{"formula": "3C-SiC", "case": "oxygen replacing carbon (O_C), net spin 0 μB at charge +2 and 1 μB at charge +1", "xc": "HISS", "remark": "such values missed their lab check", "lattice relaxation energy in charge state +2, starting from the relaxed structure of charge state +1 [eV]": 0.12, "Huang–Rhys factor S for relaxation in charge state +2 from the geometry of charge state +1": 1.1, "1D effective phonon energy ħΩ, charge +2, +2/+1 CCD [meV]": 85, "lattice relaxation energy in charge state +1, starting from the relaxed structure of charge state +2 [eV]": 0.12, "Huang–Rhys factor S for relaxation in charge state +1 from the geometry of charge state +2": 1.1, "1D effective phonon energy ħΩ, charge +1, +2/+1 CCD [meV]": 83}
{"formula": "monoclinic Ga2O3", "case": "complex of titanium replacing gallium and silicon replacing gallium (Ti_Ga–Si_Ga), charge +1, at a 4-fold site of Ga and a 6-fold site of Ga, Cs symmetry, local vibrational mode: the highest of 4", "xc": "RPBE at r²SCAN's lattice", "remark": "its lab check passed, but had no case like this", "ν_harm [cm-1]": 880}
{"formula": "clean m-ZrO2(-111)", "case": "etch step *OH + *OH → *O + H2O(g) (H2O forming from OH and a neighbouring OH; once the site has reacted with 2 HCl), 1.33 nm² cell", "xc": "r²SCAN+rVV10", "remark": "not checked against measurements; a better way to the gas may need less", "desorption energy (E_des) of the gas-phase product [eV]": 2.04}
{"formula": "Er-doped monoclinic Hf0.5Zr0.5O2 (P21/c) with Er on 6.25% of cation sites and charge-compensating vacancies on 1.56% of O sites", "case": "clamped to the polar phase's (001) plane at -2% biaxial strain, in its own lowest orientation, one quasi-random Hf15Zr15Er2O63 cell", "xc": "r²SCAN+rVV10", "d_mean(O), bond length [Å]": 2.117}
{"formula": "cubic Y2O3", "sg": "Ia-3, No. 206", "case": "scandium replacing yttrium (Sc_Y), on the Y site with 6 O neighbours at a mean 2.28 Å, net spin 1 μB at charge +1 and 0 μB at charge 0", "xc": "HISS + one-dimensional multiphonon theory with HSE06 coupling", "remark": "the host also self-traps holes; from an extrapolated curve; such values missed their lab check badly, and real capture can be far faster", "direct multiphonon-emission cross section for valence-band hole capture at 300 K, q = 0 [cm²]": 7.8e-16}
{"formula": "monoclinic HfO2", "sg": "P21/c", "case": "Se on O's site, threefold O site, neutral, Se relaxed off the site", "xc": "r²SCAN", "Se off-site displacement Δr [Å]": 0.80}
{"formula": "short-circuited Mo(110)/wurtzite Al0.67Sc0.33N(0001)/Mo(110) capacitor", "case": "8 cation planes thick, ordered alloy with zigzag chains of the rarer cation, bcc Mo strained to fit the film, abrupt single-domain model, with Pt in place of the metal of the electrode's first plane at its top interface, at the top electrode", "xc": "RPBE on r²SCAN+rVV10 geometries", "remark": "the same calculation in r2SCAN+rVV10 missed its lab check; an electrode reconstructed; includes any change in the interface's bonding", "change in electron Schottky barrier height on polarization reversal (P away from minus toward the electrode) [eV]": 0.22}
{"formula": "InGaZnO4", "case": "O PKA, layered, Ga/Zn-ordered structure, axes b < a < c, bonded to 2 Ga and 2 Zn, 182-atom cell at 0 K, kicked about 3° off [010], 33° from pointing at a bonded neighbour, on a line that passes 0.2 Å from the O atom 3.3 Å ahead, one trajectory after a recoil of 17.2 eV", "xc": "r²SCAN molecular dynamics", "remark": "may be off, as a trajectory didn't conserve energy well; may depend on the k-points and the cell's size", "excess potential energy over the defect-free crystal at t = 314.51 fs [eV]": 9.57, "excess potential energy over the defect-free crystal at t = 468.26 fs [eV]": 9.05}